DFT results

the aqueous cleavage of the Si-C bond of Si(OH)3-C≡CH (a cluster model of a low-k film, as made or after a plasma) by HF2⁻, 3 further explicit waters, etchant at 1 mol/L, associative path
functional: PBE0-D3(BJ)/SMD//B3LYP-D4
remark: this method missed its lab check
Gibbs energy of the product complex relative to the separated reactants (25 °C): -56.0 kJ/mol

wet-etch step in which aqueous F⁻ breaks the Si-Sn bond of the SiGeSn cluster model SiH3-SnH3, plus 3 explicit H2O, etchant conc. 1 M, proceeding associatively
functional: PBE0-D3(BJ)/SMD//B3LYP-D4
remark: this method missed its lab check
Gibbs energy of the product complex relative to the separated reactants (25 °C): 3.7 kJ/mol

H2SO4-assisted hydrolysis of the Si–O bond in the SiO2 cluster model Si(OSiH3)F2-OSiH3 in aqueous solution, microsolvated by 3 additional H2O, c(preassociated etchant) = 1 mol/L, associative path
functional: PBE0-D3(BJ)/SMD//B3LYP-D4
remark: this method missed its lab check
Gibbs energy of the product complex relative to the separated reactants (25 °C): 45.8 kJ/mol

Si(NH2)2F-NHSiH3 + H3O⁺ acid hydrolysis reaction in water (Si–N cleavage, silicon nitride cluster model), plus 4 explicit H2O, etchant conc. 1 M, proceeding associatively
functional: ωB97M-V/C-PCM//B3LYP-D4
remark: this method missed its lab check
Gibbs energy of the product complex relative to the separated reactants (25 °C): -103.7 kJ/mol

splitting of Si(OSiH3)(OH)2-OSiH3 (SiO2 model cluster) at the Si–O bond by H2O2 (its O–O bond remaining unbroken) under aqueous conditions, plus 3 explicit H2O, etchant conc. 1 M, proceeding associatively
functional: r2SCAN-D4/SMD//B3LYP-D4
remark: this method missed its lab check
Gibbs energy of the product complex relative to the separated reactants (25 °C): 42.0 kJ/mol

H3PO4-induced Si–O bond rupture in the HSQ model compound SiH(OH)2–OSiH3 in aqueous media, plus 3 explicit H2O, etchant conc. 1 M, proceeding associatively
functional: ωB97M-V/C-PCM//B3LYP-D4
remark: this method missed its lab check
Gibbs energy of the product complex relative to the separated reactants (25 °C): 28.2 kJ/mol

hydrolytic Si–N scission by liquid H2O in a Si(NHSiH3)(NH2)2-NHSiH3 cluster representing silicon nitride, pure water, 3 explicit water molecules added, via the associative pathway
functional: LC-ωPBE-D3(BJ)/SMD//B3LYP-D4
remark: this method missed its lab check
Gibbs energy of the product complex relative to the separated reactants (25 °C): -33.8 kJ/mol

reaction of the HF2⁻ anion with SiHF2–GeH3 (model compound for SiGe) that cleaves the Si–Ge linkage in water, plus 3 explicit H2O, etchant conc. 1 M, proceeding associatively
functional: LC-ωPBE-D3(BJ)/SMD//B3LYP-D4
remark: this method missed its lab check
Gibbs energy of the product complex relative to the separated reactants (25 °C): -115.4 kJ/mol

aqueous cleavage of the Al-O bond of Al(OH)2(H2O)-OSi(OH)3 (a cluster model of a silicate of Al) by NH2OH (by its O), explicit solvation by 3 further H2O, 1 mol dm⁻³ etchant, mechanism in which the metal first coordinates the new ligand
functional: r2SCAN-D4/SMD//B3LYP-D4
remark: this method missed its lab check; includes the metal's uptake of water; the metal may hold too few waters; forms with a further bridge, which can be much lower, were left out
Gibbs energy of the product complex relative to the separated reactants (25 °C): -18.6 kJ/mol

Si–Si bond cleavage by water in the presence of aqueous ethylenediamine in the Si model cluster Si(SiH3)2(OH)-SiH3, plus 3 explicit H2O, etchant conc. 1 M, proceeding associatively
functional: LC-ωPBE-D3(BJ)/SMD//B3LYP-D4
remark: this method missed its lab check
Gibbs energy of the product complex relative to the separated reactants (25 °C): -74.3 kJ/mol

OH⁻-induced Si–H bond rupture in Si(SiH3)(OH)2-H (a molecular model of silicon) in aqueous media, plus 3 explicit H2O, etchant conc. 1 M, proceeding associatively
functional: LC-ωPBE-D3(BJ)/SMD//B3LYP-D4
remark: this method missed its lab check
Gibbs energy of the product complex relative to the separated reactants (25 °C): -93.0 kJ/mol

NH2O⁻-induced splitting of the Si–N bond of the water-solvated silicon nitride cluster Si(NHSiH3)2(OH)-NHSiH3, plus 3 explicit H2O, etchant conc. 1 M, proceeding associatively
functional: ωB97M-V/SMD//B3LYP-D4
remark: this method missed its lab check
Gibbs energy of the product complex relative to the separated reactants (25 °C): -26.4 kJ/mol

Si-Si bond-breaking attack of HF2⁻(aq) on the SiH2(SiH3)-SiH3 cluster model of silicon, plus 3 explicit H2O, etchant conc. 1 M, proceeding associatively
functional: r2SCAN-D4/SMD//B3LYP-D4
remark: this method missed its lab check
Gibbs energy of the product complex relative to the separated reactants (25 °C): -47.9 kJ/mol

wet-etch step in which HF in water breaks the Si-N bond of the SiBN cluster model Si(NH2)3-NHBH2, plus 3 explicit H2O, etchant conc. 1 M, proceeding associatively
functional: DLPNO-CCSD(T)/CBS//B3LYP-D4 plus ωB97M-V/SMD solvation
remark: this method missed its lab check
Gibbs energy of the product complex relative to the separated reactants (25 °C): -89.8 kJ/mol

the aqueous oxidation of the Si-Sn bond of SiH2(OH)-SnH3 (a cluster model of SiGeSn) by HO2⁻, 3 further explicit waters, etchant at 1 mol/L, multistep oxidation
functional: PBE0-D3(BJ)/SMD//B3LYP-D4
remark: this method missed its lab check
Gibbs energy of the product complex relative to the separated reactants (25 °C): -440.8 kJ/mol

cleavage of the Si–N bond of the silicon nitride cluster model Si(NH2)(OH)2-NH2 by H3PO4 in aqueous solution, plus 3 explicit H2O, etchant conc. 1 M, proceeding associatively
functional: ωB97M-V/SMD//B3LYP-D4
remark: this method missed its lab check
Gibbs energy of the product complex relative to the separated reactants (25 °C): -100.9 kJ/mol

Si-Si bond-breaking attack of NH2O⁻(aq) on the Si(SiH3)(OH)2-SiH3 cluster model of silicon, plus 3 explicit H2O, etchant conc. 1 M, proceeding associatively
functional: ωB97M-V/SMD//B3LYP-D4
remark: this method missed its lab check
Gibbs energy of the product complex relative to the separated reactants (25 °C): -122.8 kJ/mol

HF2⁻-induced splitting of the Si–N bond of the water-solvated silicon nitride cluster Si(NH2)F2-N(SiH3)2, plus 3 explicit H2O, etchant conc. 1 M, proceeding associatively
functional: PBE0-D3(BJ)/SMD//B3LYP-D4
remark: this method missed its lab check
Gibbs energy of the product complex relative to the separated reactants (25 °C): -86.8 kJ/mol

aqueous cleavage of the Si-C bond of Si(OH)3-C≡CH (a cluster model of a low-k film, as made or after a plasma) by F⁻, plus 3 explicit H2O, etchant conc. 1 M, proceeding associatively
functional: PBE0-D3(BJ)/SMD//B3LYP-D4
remark: this method missed its lab check
Gibbs energy of the product complex relative to the separated reactants (25 °C): -25.4 kJ/mol

Si–O bond-breaking step in the wet etching of SiO2 (modeled by the Si(OH)3-OSi(OH)3 cluster) by aqueous HF with acetic acid, microsolvated by 3 additional H2O, c(preassociated etchant) = 1 mol/L, associative path
functional: ωB97M-V/C-PCM//B3LYP-D4
remark: this method missed its lab check
Gibbs energy of the product complex relative to the separated reactants (25 °C): 6.6 kJ/mol

H3PO4-assisted aqueous reaction Si(OSiH3)3-NHSiH3 + H2O (Si–N cleavage, Si oxynitride cluster model), plus 3 explicit H2O, etchant conc. 1 M, proceeding associatively
functional: r2SCAN-D4/SMD//B3LYP-D4
remark: this method missed its lab check
Gibbs energy of the product complex relative to the separated reactants (25 °C): -27.6 kJ/mol

the aqueous cleavage of the Si-O bond of SiF3-OSi(NH2)3 (a cluster model of silicon oxynitride) by acid hydrolysis with H3O⁺, 3 further explicit waters, etchant at 1 mol/L, associative path
functional: LC-ωPBE-D3(BJ)/SMD//B3LYP-D4
remark: this method missed its lab check
Gibbs energy of the product complex relative to the separated reactants (25 °C): -30.2 kJ/mol

reaction of the HF2⁻ anion with Al(OH)2(H2O)–NHAl(OH)2(H2O) (model compound for AlN) that cleaves the Al–N linkage in water, explicit solvation by 3 further H2O, 1 mol dm⁻³ etchant, mechanism in which the metal first coordinates the new ligand
functional: r2SCAN-D4/SMD//B3LYP-D4
remark: this method missed its lab check; includes the metal's uptake of water; the metal may hold too few waters; forms with a further bridge, which can be much lower, were left out
Gibbs energy of the product complex relative to the separated reactants (25 °C): -108.6 kJ/mol

the aqueous cleavage of the Si-O bond of Si(OSiH3)F2-OSiH3 (a cluster model of SiO2) by HF2⁻ with NH4⁺, 3 further explicit waters, etchant at 1 mol/L, its parts already together, associative path
functional: PBE0-D3(BJ)/SMD//B3LYP-D4
remark: this method missed its lab check
Gibbs energy of the product complex relative to the separated reactants (25 °C): 1.2 kJ/mol

HF-assisted hydrolysis of the Si–O bond in the SiO2 cluster model SiF3-OSi(OH)3 in aqueous solution, plus 3 explicit H2O, etchant conc. 1 M, proceeding associatively
functional: PBE0-D3(BJ)/SMD//B3LYP-D4
remark: this method missed its lab check
Gibbs energy of the product complex relative to the separated reactants (25 °C): 26.5 kJ/mol

cleavage by aqueous HF of the Si–N bond of Si(NH2)2-NH in cyclic Si(NH2)2NH(SiH2NH), a cluster model for silicon nitride, plus 3 explicit H2O, etchant conc. 1 M, proceeding associatively
functional: PBE0-D3(BJ)/SMD//B3LYP-D4
remark: this method missed its lab check
Gibbs energy of the product complex relative to the separated reactants (25 °C): -138.6 kJ/mol

aqueous-phase Ta–O bond scission in the Ta2O5 cluster model TaO(OH)2-OTaO(OH)2 by CH3COOH, explicit solvation by 3 further H2O, 1 mol dm⁻³ etchant, mechanism in which the metal first coordinates the new ligand
functional: ωB97M-V/SMD//B3LYP-D4
remark: this method missed its lab check; includes the metal's uptake of water; the metal may hold too few waters; forms with a further bridge, which can be much lower, were left out
Gibbs energy of the product complex relative to the separated reactants (25 °C): -56.8 kJ/mol

Ge–O bond-breaking reaction between HF and Ge(OH)3-OH with participation of H3O⁺ under aqueous conditions, microsolvated by 3 additional H2O, c(preassociated etchant) = 1 mol/L, associative path
functional: ωB97M-V/C-PCM//B3LYP-D4
remark: this method missed its lab check
Gibbs energy of the product complex relative to the separated reactants (25 °C): 12.0 kJ/mol

aqueous-phase Ge–H bond breaking induced by OH⁻ in the Ge(SiH3)(OH)2–H cluster representing SiGe, plus 3 explicit H2O, etchant conc. 1 M, proceeding associatively
functional: PBE0-D3(BJ)/SMD//B3LYP-D4
remark: this method missed its lab check
Gibbs energy of the product complex relative to the separated reactants (25 °C): -5.9 kJ/mol

aqueous cleavage of the Sn-O bond of Sn(OH)3-OZn(OH)(H2O)2 (a cluster model of an oxide of In, Ga, Zn or Sn, such as IGZO or ITO) by H2O2 (keeping its O-O bond), explicit solvation by 3 further H2O, 1 mol dm⁻³ etchant, mechanism in which the metal first coordinates the new ligand
functional: ωB97M-V/SMD//B3LYP-D4
remark: this method missed its lab check; includes the metal's uptake of water; the metal may hold too few waters; forms with a further bridge, which can be much lower, were left out
Gibbs energy of the product complex relative to the separated reactants (25 °C): -52.6 kJ/mol

wet-etch step in which H3PO4 in water breaks the Si-O bond of the SiO2 cluster model SiF3-OSiH3, plus 3 explicit H2O, etchant conc. 1 M, proceeding associatively
functional: r2SCAN-D4/SMD//B3LYP-D4
remark: this method missed its lab check
Gibbs energy of the product complex relative to the separated reactants (25 °C): 21.6 kJ/mol

the aqueous cleavage of the Si-N bond of Si(NH2)2(OH)-NHSiH3 (a cluster model of silicon nitride) by OH⁻ with N(CH3)4⁺, 3 further explicit waters, etchant at 1 mol/L, its parts already together, associative path
functional: LC-ωPBE-D3(BJ)/SMD//B3LYP-D4
remark: this method missed its lab check
Gibbs energy of the product complex relative to the separated reactants (25 °C): -26.2 kJ/mol